## HfWTi2O8 [Cm]
MACE-MPA-0 (machine-learned potential) results
isotropic shear modulus μ (Hill approximation): 42.24 GPa
isotropic Young's modulus in the Voigt–Reuss–Hill (VRH) scheme: 115.5 GPa
Poisson's ratio (Hill): 0.367
longitudinal acoustic velocity (polycrystalline average): 5.802 km s⁻¹
transverse wave speed c$_{T}$ in a polycrystalline solid: 2.658 km s⁻¹
Θ$_{D}$ (elastic): 373.9 K

## Zn3S2Se [Cm]
PET-MAD-S 1.6 (machine-learned potential) results
atomic volume: 21 Å3/atom